Calculated properties

LaNiGa₃ (space group I4mm, tetragonal) | DFT (r2SCAN) | volume: 19 Å³ per atom
MgTi3Ir4 (space group R-3m) | DFT (PBEsol) | formation energy: -0.7 eV per atom
Hf₄CO (space group Pmm2, orthorhombic) | MS-B86bl | calculated band gap: 0.0 eV
Zr₂Sn₃Se₁₀ (space group C2/m, monoclinic), under uniaxial strain of -0.8% in the [010] direction | r²SCAN+D3(BJ) | calculated band gap: 0.6 eV
ordered Cs₀.₅Rb₀.₅O (space group C2, monoclinic), C2-type order, 62% pairs of dissimilar atoms | hybrid DFT (HSE06) | calculated band gap: 3.3 eV
RbIBr (space group Cm, monoclinic) | DFT (PBEsol) | formation energy: -1.3 eV per atom
C₄H₆I₂N₂Zn (space group Cmcm, orthorhombic), pressure: 8 GPa | MS1 | mean electron effective mass: 1.06 electron masses
TaNbW₂Co₈ (space group P3m1, trigonal) | hybrid DFT (HSE06) | formation energy: 0.5 eV per atom
SrCaSnPbTe₄ (space group P2/m, monoclinic), under uniaxial strain of +2% in the [010] direction | MVS | mean electron effective mass: 0.28 electron masses
HfAuCu₄ (space group F4̄3m, cubic) | hybrid DFT (HSE06) | calculated band gap: 0.0 eV
GaBr₂I (space group C2/m, monoclinic), pressure: 4 GPa | HLE16 (remark: doubtful) | mean electron effective mass: 3.20 electron masses
YWO₄ (space group Cmmm, orthorhombic), +3% (010) biaxial strain | TASK | density of states within about 0.2 eV of the Fermi level: 0.412 states/eV per atom